Simulation summary

At the DFT-r2SCAN level, HfIn (101) (space group P4/mmm, No. 123) (top layer HfIn, then HfIn) shows an isotropic surface stress f (tensile positive) of 1.9 N/m. According to DFT-r2SCAN, the (101) surface of La3Co2B2N3 (space group I4/mmm) (ending in half a plane of N over La and Co) has an isotropic surface stress f (tensile positive) of -0.8 N/m. According to DFT-r2SCAN, the (100) surface of HfMo2 (space group Fd-3m) (ending in half a plane of Mo over Hf) has an isotropic surface stress f (tensile positive) of 3.1 N/m. At the DFT-r2SCAN level, PrAuSn (10-12) (space group P6$_3$/mmc, No. 194) (top layer AuSn, then 2 Pr) shows an isotropic surface stress f (tensile positive) of 1.0 N/m. According to r2SCAN+rVV10, the (001) surface of Gd3CI3 (space group P21/m) (ending in 2 I over Gd) has an isotropic surface stress f (tensile positive) of 0.1 N/m. According to DFT-r2SCAN, CeN (111) (space group Fm-3m, No. 225) (top layer half a plane of Ce, then N) has an isotropic surface stress f (tensile positive) of -0.5 N/m. According to DFT-r2SCAN, CuMnTeO$_6$ (110) (space group P4$_2$nm, No. 102) (top layer 3 O, then Cu$_2$Mn$_2$Te$_2$O$_6$) has an isotropic surface stress f (tensile positive) of 2.0 N/m. At the DFT-r2SCAN level, BiGaTeO$_6$ (0001) (space group P312, No. 149) (top layer half a plane of Bi, then 3 O) shows an isotropic surface stress f (tensile positive) of -0.5 N/m. According to DFT-r2SCAN, AlB2-type TaB$_2$ (10-10) (space group P6/mmm, No. 191) (top layer half a plane of Ta, then B) has an isotropic surface stress f (tensile positive) of 3.8 N/m. According to DFT-r2SCAN, the (001) surface of AgZn2InS4 (space group I-42m) (ending in half a plane of Zn over 2 S) has an isotropic surface stress f (tensile positive) of -0.4 N/m. According to DFT-r2SCAN, half-Heusler YNiSb (100) (top layer half a plane of Ni, then YSb) has an isotropic surface stress f (tensile positive) of 0.1 N/m. According to DFT-r2SCAN, tetragonal TaNi$_3$ (112) (top layer TaNi$_3$, then TaNi$_3$) has an isotropic surface stress f (tensile positive) of 3.3 N/m.